With DFT-HSE06, we obtain for Cu3ScO6 in Cmmm a free path beyond which half of the heat is carried at 300 K by the Boltzmann equation in HSE06 of 131.7 nm, a share of the heat-carrying phonons' scattering that is by four-phonon collisions at 300 K by the Boltzmann equation in HSE06 of 11.9 % and a rise in the lattice thermal conductivity in HSE06 at 300 K with one isotope of each element of 0.3 %.
With DFT-HSE06, we obtain for LaTa3O9 in Pnma, #62 a free path beyond which half of the heat is carried at 300 K by the Boltzmann equation in HSE06 of 10.7 nm and a share of the heat-carrying phonons' scattering that is by four-phonon collisions at 300 K by the Boltzmann equation in HSE06 of 7.0 %.
With DFT-HSE06, we obtain for Ni(ClO3)2 in P2_1/c, #14 a free path beyond which half of the heat is carried at 300 K by the Boltzmann equation in HSE06 of 13.4 nm and a share of the heat-carrying phonons' scattering that is by four-phonon collisions at 300 K by the Boltzmann equation in HSE06 of 28.0 %.
Calculations on Mg13Se7S6 in R-3m with DFT-HSE06 yield a free path beyond which half of the heat is carried at 300 K by the Boltzmann equation in HSE06 of 16.3 nm, a mean lattice thermal conductivity with one isotope of each element at 300 K by the Boltzmann equation in HSE06 of 4.21 W/(m K) and a share of the heat-carrying phonons' scattering that is by four-phonon collisions at 300 K by the Boltzmann equation in HSE06 of 11.3 %.
Calculations on CaVO(AsO4) in P21 with DFT-HSE06 yield a free path beyond which half of the heat is carried at 300 K by the Boltzmann equation in HSE06 of 7.8 nm and a share of the heat-carrying phonons' scattering that is by four-phonon collisions at 300 K by the Boltzmann equation in HSE06 of 14.7 %.
Calculations on NdCrOS2 in C2/m, #12 with DFT-HSE06 yield a free path beyond which half of the heat is carried at 300 K by the Boltzmann equation in HSE06 of 44.6 nm, a share of the heat-carrying phonons' scattering that is by four-phonon collisions at 300 K by the Boltzmann equation in HSE06 of 4.3 % and a rise in the lattice thermal conductivity in HSE06 at 300 K with one isotope of each element of 2.2 %.
With DFT-HSE06, we obtain for ZnMnS2 in Pmc2_1, #26 a free path beyond which half of the heat is carried at 300 K by the Boltzmann equation in HSE06 of 259.8 nm and a share of the heat-carrying phonons' scattering that is by four-phonon collisions at 300 K by the Boltzmann equation in HSE06 of 20.0 %.
With DFT-HSE06, we obtain for MgCrV(PO4)2F2 in P-1 a free path beyond which half of the heat is carried at 300 K by the Boltzmann equation in HSE06 of 24.1 nm and a share of the heat-carrying phonons' scattering that is by four-phonon collisions at 300 K by the Boltzmann equation in HSE06 of 12.4 %.
With DFT-HSE06, we obtain for Ba3Cu2O5 in Immm, #71 a free path beyond which half of the heat is carried at 300 K by the Boltzmann equation in HSE06 of 22.3 nm and a share of the heat-carrying phonons' scattering that is by four-phonon collisions at 300 K by the Boltzmann equation in HSE06 of 5.1 %.
With DFT-HSE06, we obtain for NiCo2(AsO4)2 in P2_1/c, #14 a free path beyond which half of the heat is carried at 300 K by the Boltzmann equation in HSE06 of 23.4 nm and a share of the heat-carrying phonons' scattering that is by four-phonon collisions at 300 K by the Boltzmann equation in HSE06 of 7.0 %.
With DFT-HSE06, we obtain for MgVO3 in Cmcm, #63 a free path beyond which half of the heat is carried at 300 K by the Boltzmann equation in HSE06 of 80.3 nm and a share of the heat-carrying phonons' scattering that is by four-phonon collisions at 300 K by the Boltzmann equation in HSE06 of 20.0 %.
Calculations on Gd2Si2O7 in P-1, #2 with DFT-HSE06 yield a free path beyond which half of the heat is carried at 300 K by the Boltzmann equation in HSE06 of 8.1 nm and a share of the heat-carrying phonons' scattering that is by four-phonon collisions at 300 K by the Boltzmann equation in HSE06 of 10.2 %.
With DFT-HSE06, we obtain for ZnMnGa4S8 in P-4 a free path beyond which half of the heat is carried at 300 K by the Boltzmann equation in HSE06 of 148.3 nm and a share of the heat-carrying phonons' scattering that is by four-phonon collisions at 300 K by the Boltzmann equation in HSE06 of 8.3 %.
Calculations on AlV3O6F2 in Pmmn, #59 with DFT-HSE06 yield a free path beyond which half of the heat is carried at 300 K by the Boltzmann equation in HSE06 of 43.2 nm and a share of the heat-carrying phonons' scattering that is by four-phonon collisions at 300 K by the Boltzmann equation in HSE06 of 3.8 %.
With DFT-HSE06, we obtain for MgSnVO3F3 in Pca2_1, #29 a free path beyond which half of the heat is carried at 300 K by the Boltzmann equation in HSE06 of 37.1 nm and a share of the heat-carrying phonons' scattering that is by four-phonon collisions at 300 K by the Boltzmann equation in HSE06 of 3.2 %.
With DFT-HSE06, we obtain for Li2CuSb in P6_3/mmc, #194 a free path beyond which half of the heat is carried at 300 K by the Boltzmann equation in HSE06 of 28.4 nm and a share of the heat-carrying phonons' scattering that is by four-phonon collisions in HSE06 at 300 K of 15 %.
With DFT-HSE06, we obtain for FeCrO3 in R-3, #148 a free path beyond which half of the heat is carried at 300 K by the Boltzmann equation in HSE06 of 59.1 nm and a share of the heat-carrying phonons' scattering that is by four-phonon collisions at 300 K by the Boltzmann equation in HSE06 of 4.8 %.
With DFT-HSE06, we obtain for Cu5ZnO8 in I-4m2, #119 a free path beyond which half of the heat is carried at 300 K by the Boltzmann equation in HSE06 of 61.3 nm and a share of the heat-carrying phonons' scattering that is by four-phonon collisions at 300 K by the Boltzmann equation in HSE06 of 6.3 %.
With DFT-HSE06, we obtain for Cu2MgO3 in Pmmn, #59 a free path beyond which half of the heat is carried at 300 K by the Boltzmann equation in HSE06 of 95.2 nm and a share of the heat-carrying phonons' scattering that is by four-phonon collisions in HSE06 at 300 K of 6 %.